| crystal | symmetry | case | functional | remark | result |
|---|---|---|---|---|---|
| gas-phase reaction Sc(N(CH3)2)3 → Sc(N(CH3)2)2(CH3N) + CH3 | - | - | a collision-limit estimate on ωB97M-V//PBE0-D3(BJ) with Lindemann falloff | not checked against measurements | log10 of the upper-bound rate coefficient in s⁻¹ (300 °C, 100 Pa N2 buffer gas) -10.7 |
| single interstitial La atom in a-SiOCN:H with 11% H | - | net charge +2, mean of per-cell minimum-energy sites | r²SCAN | the glass is a bond-switching model; charge or spin leaves the guest in some cells | QTAIM charge of La 1.92 e; net spin moment 1 μB |
| Σ17 (410)[001] symmetric tilt grain boundary in rock-salt TiN | - | - | r²SCAN | - | minimum N–N separation 2.87 angstrom; shortest N–Ti interatomic distance 1.95 angstrom; minimum Ti–Ti separation 2.83 angstrom |
| Ag adatom on a free-standing 1H-MoS2 monolayer with a V_S2 column vacancy (top and bottom S of the same column missing) | - | - | r²SCAN+rVV10 | this method missed its lab check | maximum binding energy over all sites, relative to the free atom (positive = bound) 2.54 eV; transition-state energy for penetration relative to the free atom 1.73 eV; energy relative to bulk Ag at its deepest site 0.63 eV; saddle-point energy for Ag permeation through the sheet, relative to bulk Ag 4.90 eV; energy of the lowest-energy site referenced to the adatom on the pristine sheet -1.67 eV; saddle-point energy for permeation through the sheet, relative to an adatom on the pristine sheet 2.60 eV |
| diamond cubic Si | Fd-3m | Be on Si's site, charge -1, spin 1/2, about C3v symmetry | PBEsol on HSE06 geometries | probably depends on the cell's size | sum of Be atomic spin populations 0.07 electrons; sum of Si atomic spin populations 0.93 electrons |
| arsenic diffusion along the Σ5 (310)[001] symmetric tilt grain boundary in fcc copper | - | - | PBEsol | the same calculation in r2SCAN missed its lab check | E(substitutional As) − E(most stable As state there) 0.00 eV; ΔE(As_Cu–V_Cu) vs. the lowest-energy As configuration there 0.56 eV; energy of interstitial or interstitialcy As above the most favourable As configuration there 0.34 eV |
| clean AlN(11-20) | - | reaction Mg(C5H5)2(g) → MgC5H5* + C5H5* (dissociative adsorption; MgC5H5 goes to the N atom and C5H5 to the Al atom) at two top atoms that surface each other across a trough (bare Al and bare N), 1.07 nm² cell | r²SCAN+rVV10 | not checked against measurements; crowded by its periodic images | ΔE_ads before reaction (negative if bound) -1.98 eV |
| O-vacancy defect near the interface of an amorphous HfO2 film on amorphous In2O3 | - | at a depth of 6.5 Å in amorphous In2O3 from interface 2, 4-fold coordinated by In | HSE06 | one site in one model; one charge is only metastable; the glass itself may hold the carrier; not converged with the cell's size; a lower structure may be missing; this method missed its lab check; includes rebonding | 1D configuration coordinate offset ΔQ, charge states +2/0 28.8 amu^½ Å |
| amorphous InGaZnO4 of low density (4.75 g/cm³) | - | Ga atom (bonded to 4 O; 3.77 Å from the defect) at an O vacancy holding one H (charge -1; as H on metal; the missing O was bonded to 2 In, 1 Ga and 1 Zn; nearest metals Ga at 1.7 Å, Zn at 2.6 Å, In at 2.6 Å, In at 3.0 Å and Zn at 3.4 Å) | r²SCAN | not checked against measurements; a learned potential made the glass; it may ionize in a larger cell; metals trap two of the electrons, and in HSE06 such forms are almost never as stable as charge +1; includes a lasting rearrangement of the glass; without the cell's charged background, about 0.2 eV higher per unit of positive charge; with the core hole its sign may differ | initial-state Ga 1s core-level binding energy shift relative to the Ga average in the defect-free film 0.05 eV; initial-state gallium 1s core-electron binding energy minus that of the same atom without the defect -0.16 eV |
| the reaction NH3* → NH2* + H* on Ir(111) precovered with 5.8 NH per nm² | - | 1.03 nm² cell | rev-vdW-DF2 | not checked against measurements | reaction energy with each species adsorbed separately 0.32 eV |
| loss of one H atom from adsorbed CH2C(O)O to the Rh(111) surface, leaving CHC(O)O* and H* | - | - | rev-vdW-DF2 | this method missed its lab check | ETS − EIS, with the adsorbed reactant as initial state 0.81 eV |
| amorphous Si3N4 surface with 4.3 NH2 nm⁻² and 4.3 NH nm⁻² | - | reaction N-H* + HfCl4 → N-HfCl3* + HCl at a full inhibitor layer of CF3COOH (bound by CF3COOH + NH2* → C2O2F3* + NH3; 3.4 per nm²), 1.16 nm² supercell | r²SCAN+rVV10 | not checked against measurements; its edge-sharing tetrahedra may be unusually reactive; one patch of a glass that a learned potential made; the slab has a lower form | ΔE_rxn (separated reactants → adsorbed products) 0.18 eV; net reaction energy with reactants and products at infinite separation 0.12 eV |